Task: estimate the r2SCAN+rVV10 result for P63/mmc Zn(0001) on P21/c La2SiO5(010) (remark: this method failed a lab check: work of separation).
Answer: separation work 0.682 J/m2

Q: What does r2SCAN+rVV10 give for a film of half-Heusler YNiSb (100) on trigonal HfSe2 (0001)?
A: The separation work is 0.975 J/m2, the shortest nearest-neighbor distance across the interface is 2.28 Å and the interface dipole barrier is -1.32 eV.